Calculated properties

Task: estimate the r2SCAN+rVV10 result for the etch step (*Ge)2(*GeH)Ge(SH) + HCl(g) → (*Ge)2GeCl(SH) + *GeH2 (HCl breaking the Ge-Ge dimer bond) on Ge(100)-(2×1), with one SH and one H on each dimer, and every SH on the same side of the row (at a site where one Ge atom starts bonded to S at 2.26, Ge at 2.45, Ge at 2.46, Ge at 2.50 Å, 1.28 nm² cell).
Answer: interatomic Ge-Cl distance in the activated complex (bond made by the reaction) 3.26 Å, interatomic Ge-H distance in the activated complex (bond made by the reaction) 1.79 Å, Cl-H separation at the saddle point (bond broken in the reaction) 1.88 Å, Ge···Ge separation in the transition state, a bond that is broken 3.08 Å and lower bound on the imaginary-mode wavenumber of the transition state 690 1/cm